First-principles data

cesium zinc tin telluride Cs2ZnSnTe4 in #121, temperature: 300, grain: 20 by Boltzmann equation in PET-MAD, on a structure that the potential relaxed and DFT didn't -> share of the lattice thermal conductivity that is tunnelling between modes at 300 K by the Boltzmann equation in a learned potential 6.77 %, share of the heat-carrying phonons' scattering that is by four-phonon collisions at 300 K by the Boltzmann equation in a learned potential 12.9 %, free path beyond which half of the heat is carried at 300 K by the Boltzmann equation in a learned potential 10.1 nm, lattice thermal conductivity along a at 300 K by the Boltzmann equation in a learned potential 0.63 W/(m K), lattice thermal conductivity along b at 300 K by the Boltzmann equation in a learned potential 0.63 W/(m K), lattice thermal conductivity along c at 300 K by the Boltzmann equation in a learned potential 1.74 W/(m K)
CdCu2S3SeSi in #8 by an optimally tuned hybrid (PBE-based, with a spin-orbit correction) -> calculated excess of the least direct gap over the band gap, by the optimally tuned hybrid 0.00 eV
(010) AlAsGa2Te3 surface in #8 by DFT-r2SCAN -> ionization energy 5.67 eV
potassium gold iodide K5AuI4 in #139 by r2SCAN's bands fitted to HSE06's (with spin-orbit coupling) -> band gap of the bands used, in HSE06 with spin-orbit coupling 3.47 eV
calcium tin oxide Ca2Sn3O8 in #12, temperature: 300 by DFT-HSE06 -> lattice thermal conductivity along c at 300 K by the Boltzmann equation in HSE06 12.58 W/(m K)
(30-4) ordered Mg0.8Zn0.2Se surface in #4 by DFT-r2SCAN -> surface energy 0.48 J/m²
AuGaTeSe in Cc by r2SCAN+rVV10 -> formation energy -0.31 eV per atom
hafnium titanium oxide Hf2TiO6 in #14, (31-1) slab by DFT-r2SCAN -> ionization energy 7.06 eV
OsSi2 in Cmce, (110) surface by DFT-r2SCAN -> work function 4.92 eV
HfTiC2 in R-3m, (10-14) surface by DFT-r2SCAN -> work function 4.35 eV
Sc2BiTe in R-3m, (10-14) surface by DFT-r2SCAN -> surface energy 0.43 J/m²
AsGaSZn in #160 by the Bethe-Salpeter equation for an X-ray absorption spectrum (on r2SCAN's bands) -> cross-section at the first peak of the S K edge by the Bethe-Salpeter equation 0.32 Mb
InGeTe3 in P-31m, temperature: 900, carriers: electrons, doping: 19 by DFT-r2SCAN -> share of polar phonons in the pure crystal's scattering of electrons at 900 K 90 %, rate at which polar phonons scatter electrons in the pure crystal at 900 K 130.9 per ps, electrons' deformation potential 2.4 eV, electronic permittivity, as AMSET was given it 11.8
gamma-O2Te by DFT-r2SCAN -> density 5.58 g/cm³, energy above competing phases -64 meV/atom, cohesive energy 3.71 eV/atom; vs expt.: O2Te (P41212): density 5.9 g/cm³, cohesive energy 241.8 kcal/mol
zinc tungsten nitride Zn3WN4 in #31 by DFT-HSE06 -> complexity factor of the holes in HSE06 0.9, hole mass in HSE06, in the lightest direction 1.12 mₑ, hole mass in HSE06, in the heaviest direction 1.59 mₑ, least vertical distance from the holes' band to the next, near its edge, in HSE06 0.44 eV, assured complexity factor of the holes in HSE06 0.9, assured density-of-states mass of the holes in HSE06 1.27 mₑ
rubidium palladium antimonide RbPd4Sb12 in #204 by DFT-r2SCAN -> magnetic moment 0.00 μB per atom